Calculated properties

At the r²SCAN ΔSCF on r²SCAN+rVV10 geometries level, a Cl atom (bonded to 3 Zn of the surface) of reacted SiCl4 (split into Cl3Si (on S and Zn) and Cl (on Zn)) on bare zinc-blende ZnS(110) (coverage 0.82 per nm²) (remark: its lab check passed, but had no case like this; other products may be lower) shows a BE(Cl 2p3/2) relative to E_vac of the surface prior to adsorption (single-line experimental calibration) of 204.71 eV.
At the HSE06 ΔSCF on r²SCAN+rVV10 geometries level, a Cl atom (in Cl2HHfO; bonded to Hf; one of 2 alike) of the adsorbed product of the step O-HfCl3* + H2O → O-HfCl2(OH)* + HCl (earlier: HfCl4 binds at O-H and loses Cl as HCl) on surface-hydroxylated m-HfO2(001) (7.6 OH_br/nm²) (coverage 0.95 per nm²) (remark: its lab check passed, but had no case like this; the product may have lower forms) shows a BE(Cl 2p3/2) relative to E_vac of the surface prior to adsorption (single-line experimental calibration) of 203.42 eV.
At the r²SCAN ΔSCF on r²SCAN+rVV10 geometries level, a Cl atom (in Cl2HSi; bonded to Si; Cl-Si 2.04 Å) of reacted SiHCl3 (split into Cl2HSi (on O) and Cl (on Zn)) on (0001) face of wurtzite-structure ZnO after hydroxylation, carrying 5.6 OH bridges per nm² (coverage 0.92 per nm²) (remark: its lab check passed, but had no case like this; the slab has an unscreened polarization field; the slab's own field lowers the top's lines by roughly 0.2 eV against the substrate's; other products may be lower) shows a BE(Cl 2p3/2) relative to E_vac of the surface prior to adsorption (single-line experimental calibration) of 203.43 eV.
According to HSE06 ΔSCF on r²SCAN+rVV10 geometries, a Cl atom (bonded to Nb; Cl-Nb 2.32 Å; one of 4 alike) of intact adsorbed NbCl5 on TMS-functionalized α-cristobalite SiO2(101) with 2.4 O-TMS and 2.4 OH per nm² (coverage 0.61 per nm²) (remark: its lab check passed, but had no case like this; one of several forms of this termination) has a BE(Cl 2p3/2) relative to E_vac of the surface prior to adsorption (single-line experimental calibration) of 203.88 eV.